Simulation summary

| Crystal | Symmetry | Functional | Remark | ΔE_mix vs. I41/amd YVO₄ and I41/amd YAsO₄ [meV per atom] |
|---|---|---|---|---|
| Y₂VAsO₈ | I-4m2 | PBE0 | doubtful: it includes the strain energy of another functional's geometry | -0.233 |